Calculated properties

Q: What does DD-RSH-CAM give for Ti substituting for Mg in ordered Mg0.125Zn0.875Se in F-43m, cubic (chemically ordered alloy)?
A: The minimum Ti–Se interatomic distance in charge state +2 is 2.39 Å, the off-centre displacement of the Ti atom at charge +2 is 0.02 Å, the minimum Ti–Se interatomic distance in charge state +1 is 2.48 Å, the off-centre displacement of the Ti atom at charge +1 is 0.02 Å, the minimum Ti–Se interatomic distance in charge state 0 is 2.58 Å and the off-centre displacement of the Ti atom at charge 0 is 0.01 Å.

Q: What does LDA give for anatase TiO2 with 2 Ga for Ti and 1 O vacancy in 8 formula units (lowest arrangement found, stress-free, space group C2/m, the ideal anatase cell's axes a ≤ b, single domain at 0 K and fixed strain) (remark: the same calculation in r2SCAN+rVV10 missed its lab check; the anatase cell is probably only metastable)?
A: The smallest principal static dielectric constant ε_s,min is 16.7, the intermediate principal static relative permittivity is 20.6 and the maximum principal static relative permittivity is 25.5.

Task: estimate the DD-PBE0 on HSE06 geometries result for Zn on Ga's site next to interstitial H in InGaZnO4 in P2/m (Ga and Zn ordered in rows, charge +1, spin 1/2, about C1 symmetry, nucleus: Zn with 5 O at 1.93 to 2.17 Å, part of the defect, 2.06 Å from the atom with the most spin).
Answer: eQV_zz/h (⁶⁷Zn) 18.8 MHz and site spin magnetisation (Voronoi-cell integration) -0.002 electrons

Task: estimate the HSE06 ΔSCF on r²SCAN+rVV10 geometries result for an F atom (bonded to Si of the surface; F-surface Si 1.57 Å) of reacted NF3 (split into FNO (with O from the slab, with no bond to the surface) and 2 × F (on Si)) on dried a-SiO2 slab with a free OH coverage of 1.4 nm⁻² and strained Si exposed at the surface (0.69 nm⁻² coverage) (remark: not checked against measurements; one small patch, and a learned potential made the glass; the surface is metastable, as it has a lower form; other products may be lower).
Answer: F 1s core-level shift with respect to N-bound F in gaseous NF3 -2.49 eV

Q: What does DD-RSH-CAM give for interstitial Ar in h-BN in P63/mmc (remark: a lower state may be missing; this method missed its lab check)?
A: The sole stable charge state is 0.00 e.

Q: What does DD-RSH-CAM give for vanadium substituting for Y in cubic yttrium sesquioxide in Ia-3, cubic (24d Wyckoff site with 6 oxygen neighbors, average site–O distance 2.28 Å) (remark: this method missed its lab check on levels)?
A: The zero-phonon line for electron capture in charge state +1 is 4.11 eV, the Franck–Condon shift for electron capture at charge +1 is 1.72 eV, the mean phonon energy ħω for electron capture at q = +1 is 75 meV, the lower bound on the HR factor for electron capture at charge +1 is 22.9, the classical barrier height E_b for radiationless electron capture at defect charge +1 is 0.83 eV and the vertical emission energy for radiative electron capture by the +1 state is 2.39 eV.

Q: What does r²SCAN+rVV10 on rev-vdW-DF2 geometries give for an ordered monolayer of the alkene C10H20 (Si-H* + R-CH=CH2 → Si-CH2CH2R*, R = octyl) on H:Si(100)-(2×1) with one Si–H bond per dimer atom (surface density 3.38 molecules per nm², 2 in each cell) (remark: not checked against measurements)?
A: The average reaction energy per adsorbate (uncoated surface and gas as reference, negative = favourable) is -2.13 eV.

Task: estimate the r²SCAN on r²SCAN+rVV10 geometries result for a Si atom (bonded to O and 3 C) of intact adsorbed SiMe3(OMe) on bare (110)-oriented tungsten surface (0.88 nm⁻² coverage).
Answer: initial-state Bader charge of Si (no core hole) 2.88 e